Computed values

Within DD-PBE0 on HSE06 geometries, an Ir interstitial (Irᵢ) in elemental silicon (charge 0, spin 1/2, about Cs symmetry, nucleus: Si with 4 Si at 2.36 to 2.37 Å, 5.95 Å from the atom with the most spin, mean of 2 alike) is found to have a local spin population from Voronoi analysis of 0.015 electrons. Within PBEsol on HSE06 geometries, a vacancy of Ga in zinc-blende GaP (F-43m) (charge -1, spin 1, about C3v symmetry, nucleus: Ga with 4 P at 2.36 to 2.37 Å, 4.58 Å from the atom with the most spin, mean of 6 alike) is found to have a local spin population from Voronoi analysis of 0.000 electrons. Within PBEsol on HSE06 geometries, the vacancy-vacancy pair (Vac(Hf)–Vac(O)) in baddeleyite-type hafnium(IV) oxide (charge -1, spin 1/2, on the O site with 3 Hf at a mean 2.08 Å, about C1 symmetry, nucleus: Hf with 7 O at 2.04 to 2.26 Å, 4.6 Å from the atom with the most spin) (remark: this charge is never the stable one) is found to have a local spin population from Voronoi analysis of 0.002 electrons. Within PBEsol on HSE06 geometries, the Ti-vacancy pair (Ti(Si)–Vac(N)) in β-trisilicon tetranitride (charge -3, spin 1, on the N site with 3 Si at a mean 1.74 Å, about Cs symmetry, nucleus: Si with 4 N at 1.65 to 1.76 Å, 3.31 Å from the atom with the most spin, mean of 2 alike) (remark: the ground state is unsure) is found to have a local spin population from Voronoi analysis of 0.014 electrons. Within hybrid DFT (HSE06), the C-Mg pair (C(O)–Mg(Si)) in α-quartz silicon(IV) oxide (charge 0, spin 1, about C1 symmetry, nucleus: Si with 4 O at 1.59 to 1.69 Å, 2.75 Å from the atom with the most spin) (remark: the ground state is unsure) is found to have a local spin population from Voronoi analysis of 0.018 electrons, a net s-electron spin within the atom's projector augmented-wave sphere of 0.005 electrons, an integrated p spin density inside the atomic PAW sphere of 0.009 electrons and a d-orbital spin population in the atom's PAW sphere of 0.005 electrons. Within hybrid DFT (HSE06), a Cr substitutional on Si (Cr(Si)) in 4H-carborundum (4H polytype, charge 0, spin 1, on the quasi-cubic site of Si, about C3v symmetry, nucleus: Cr with 4 C at 1.94 to 1.97 Å, part of the defect and with the most spin) is found to have a local spin population from Voronoi analysis of 2.212 electrons, a net s-electron spin within the atom's projector augmented-wave sphere of 0.023 electrons, an integrated p spin density inside the atomic PAW sphere of -0.010 electrons and a d-orbital spin population in the atom's PAW sphere of 2.187 electrons. A H interstitial (Hᵢ) in cubic yttrium sesquioxide (charge 0, spin 1/2, about C3 symmetry, nucleus: Y with 6 O at 2.27 to 2.29 Å, 4.38 Å from the atom with the most spin, mean of 3 alike) was studied in DD-PBE0 on HSE06 geometries (remark: this charge is never the stable one), where its local spin population from Voronoi analysis equals 0.001 electrons. Within DD-PBE0 on HSE06 geometries, a Ti substitutional on Si (Ti(Si)) in sinoite (disilicon dinitride oxide) (charge -2, spin 1, about C1 symmetry, nucleus: Ti with 1 O at 1.91 Å and 3 N at 2.05 to 2.08 Å, part of the defect and with the most spin) (remark: this charge is never the stable one; the ground state is unsure) is found to have a local spin population from Voronoi analysis of 1.655 electrons. Within r²SCAN on HSE06 geometries, a native P interstitial (Pᵢ) in indium monophosphide (charge 0, spin 1/2, about Cs symmetry, nucleus: In with 5 P at 2.53 to 2.93 Å, 2.93 Å from the atom with the most spin, mean of 2 alike) is found to have a local spin population from Voronoi analysis of 0.012 electrons. Within r²SCAN on HSE06 geometries, the Sn-O pair (Sn(Ga)–Oᵢ) in indium gallium zinc oxide (P2/m, monoclinic) (Ga and Zn ordered in rows, charge 0, spin 1/2, about C1 symmetry, nucleus: Sn with 6 O at 2.00 to 2.21 Å, part of the defect, 3.9 Å from the atom with the most spin) (remark: this charge is never the stable one) is found to have a local spin population from Voronoi analysis of 0.001 electrons. A vacancy of La in hexagonal La2O3 (P-3m1) (charge 0, spin 1/2, about C1 symmetry, nucleus: La with 8 O at 2.32 to 2.91 Å, 2.84 Å from the atom with the most spin) was studied in r²SCAN on HSE06 geometries (remark: a lower, rearranged state exists; the state is in doubt), where its local spin population from Voronoi analysis equals -0.001 electrons. Within PBEsol on HSE06 geometries, a Fe interstitial (Feᵢ) in zincblende SiGe (an ordered alloy, charge 0, spin 1, about Td symmetry, nucleus: Si with 4 Ge at 2.39 to 2.40 Å, 4.61 Å from the atom with the most spin, mean of 12 alike) is found to have a local spin population from Voronoi analysis of 0.005 electrons. A Ge substitutional on Hf (Ge(Hf)) in hafnium zirconate (Pc, monoclinic) (polar orthorhombic phase, Hf and Zr in alternate (001) planes, charge -1, spin 1/2, about C1 symmetry, nucleus: Ge with 3 O at 1.85 to 1.93 Å, part of the defect and with the most spin) was studied in DD-PBE0 on HSE06 geometries (remark: this charge is never the stable one), where its local spin population from Voronoi analysis equals 0.463 electrons. Within r²SCAN on HSE06 geometries, the vacancy-H pair (Vac(N)–Hᵢ) in aluminium nitride (charge +1, spin 1/2, about C1 symmetry, nucleus: N with 4 Al at 1.86 to 1.89 Å, 1.86 Å from the atom with the most spin, mean of 2 alike) (remark: this charge is never the stable one) is found to have a local spin population from Voronoi analysis of 0.051 electrons. A vacant Sn site (Vac(Sn)) in rutile tin(IV) oxide (P4₂/mnm, tetragonal) (charge -3, spin 1/2, about C1 symmetry, nucleus: Sn with 6 O at 2.01 to 2.08 Å, 2.06 Å from the atom with the most spin) was studied in r²SCAN on HSE06 geometries, where its local spin population from Voronoi analysis equals -0.007 electrons. Within PBEsol on HSE06 geometries, the H-H pair (Hᵢ–Hᵢ) in hafnium(IV) silicate (I4₁/amd, tetragonal) (charge -1, spin 1/2, about C2 symmetry, nucleus: Si with 4 O at 1.63 to 1.64 Å, 2.22 Å from the atom with the most spin, mean of 2 alike) (remark: this charge is never the stable one) is found to have a local spin population from Voronoi analysis of 0.008 electrons.